DFT results

compound  case  theory  remark  Gibbs energy change at 25 °C on going from the structure at the foot of the ωB97M-V barrier to the one at its top [kJ mol⁻¹]
HF/HCl-driven Si-O bond-breaking step of Si(OH)₂-O within the strained SiO₂ model ring Si(OH)₂O(SiH₂O), in water  with 3 extra water molecules treated explicitly, 1 mol L⁻¹ preassembled etchant, via an associative pathway  B3LYP-D4/C-PCM  this method missed its lab check  22.7
Si-H oxidation in Si(SiH₃)F₂-H by H₂O₂ with HCl in water (Si cluster model)  multi-step oxidation pathway, 3 extra explicit waters, 1 mol L⁻¹ pre-associated etchant  B3LYP-D4/C-PCM  this method missed its lab check  82.1
aqueous cleavage of the Si-N bond of Si(OSi(OH)3)(OH)2-NHSiH3 (a cluster model of nitride with silica on it) by two HF  with 3 extra water molecules treated explicitly, 1 mol L⁻¹ preassembled etchant, via an associative pathway  B3LYP-D4/C-PCM  this method missed its lab check; ωB97M-V's Si-N barriers are far below those from measured etch rates  23.3
aqueous SiF₃-NHBH₂ + F⁻ reaction (Si–N cleavage, SiBN cluster model)  3 additional explicit water molecules, 1 M etchant, associative mechanism  B3LYP-D4/C-PCM  this method missed its lab check; ωB97M-V's Si-N barriers are far below those from measured etch rates  68.7
the aqueous cleavage of the Si-F bond of Si(OSiH3)3-F (a cluster model of fluorinated SiO2) by OH⁻  3 further explicit waters, etchant at 1 mol/L, associative path  B3LYP-D4/C-PCM  this method missed its lab check; rough, as its top isn't a saddle  52.0
aqueous oxidation of the Si-Sb bond of SiH2(OH)-SbH2 (a cluster model of antimony-doped silicon) by ClO⁻  3 extra explicit waters, c(etchant) = 1 mol/L, oxidation in one step  B3LYP-D4/C-PCM  this method missed its lab check; only the oxidant's O transfer was searched, and its Cl transfer may be much faster  51.6
cleavage of the Sn–O bond by aqueous HF₂⁻ in the Sn(OH)₃-OSn(OH)₃ cluster model of SnO₂  1 M etchant, 3 more waters treated explicitly, bond from the metal to the incoming group forms first  B3LYP-D4/C-PCM  this method missed its lab check; the metal has fewer neighbors than in many solids, so may react far more easily than its film; the metal may hold too few waters; ωB97M-V's barriers on metals are below measured ones; forms with a further bridge, which can be much lower, were left out  55.1
the aqueous cleavage of the Ge-Ge bond of GeH2(OH)-GeH3 (a cluster model of germanium) by acid hydrolysis with H3O⁺  3 further explicit waters, etchant at 1 mol/L, direct path with no adduct  B3LYP-D4/C-PCM  this method missed its lab check; probably too high, as the hydronium must stay beside the bond; ωB97M-V's barriers for Ge and SiGe are far above those from measured etch rates  184.4
aqueous Zn(OH)(H₂O)₂-SH + HBr reaction (Zn–S cleavage, ZnS cluster model)  reactants plus 3 explicit H2O, preformed etchant complex conc. 1 M, direct non-adduct route  B3LYP-D4/C-PCM  this method missed its lab check; the metal has fewer neighbors than in many solids, so may react far more easily than its film; the metal may hold too few waters; ωB97M-V's barriers on metals are below measured ones  71.0
aqueous cleavage of the Si-O bond of Si-OH at a bridgehead of the cage Si(OSiH2O)3SiH (a cluster model of SiO2) by water (helped by H3PO4)  3 additional explicit water molecules, 1 M etchant, associative mechanism  B3LYP-D4/C-PCM  this method missed its lab check  81.0
H₃O⁺-promoted hydrolysis of the Si–N bond of the Si3N4 model cluster Si(NH₂)₂(OH)-NHSiH₃ in water  2 additional explicit water molecules, 1 M etchant, associative mechanism  B3LYP-D4/C-PCM  this method missed its lab check; probably overstates the barrier, as another protonated group would leave first; ωB97M-V's Si-N barriers are far below those from measured etch rates  67.5
aqueous cleavage of the Si-O bond of Si(CH3)3-OH (a cluster model of a low-k organosilicate) by OH⁻  3 additional explicit water molecules, 1 M etchant, associative mechanism  B3LYP-D4/C-PCM  this method missed its lab check  88.8
HF-induced splitting of SiH(GeH₃)₂-GeH₃ (SiGe model cluster) at its Si–Ge bond with H₃O⁺ as co-reactant under aqueous conditions  reactants plus 3 explicit H2O, preformed etchant complex conc. 1 M, direct non-adduct route  B3LYP-D4/C-PCM  this method missed its lab check; a lower path may exist; ωB97M-V's barriers for Ge and SiGe are far above those from measured etch rates  152.6
aqueous cleavage of the Si-O bond of Si(OH)2-O in the ring Si(OH)2O(SiH2O)4 (a cluster model of SiO2) by OH⁻ with N(CH3)4⁺  with 3 extra water molecules treated explicitly, 1 mol L⁻¹ preassembled etchant, via an associative pathway  B3LYP-D4/C-PCM  this method missed its lab check  77.5
aqueous cleavage of the Sn-O bond of Sn(CH3)(OH)2-OSn(OH)2CH3 (a cluster model of a tin-oxo resist) by two HF  1 M pre-complexed etchant, +3 explicit H2O, new metal-ligand bond forms first  B3LYP-D4/C-PCM  this method missed its lab check; the metal has fewer neighbors than in many solids, so may react far more easily than its film; the metal may hold too few waters; ωB97M-V's barriers on metals are below measured ones; forms with a further bridge, which can be much lower, were left out  32.3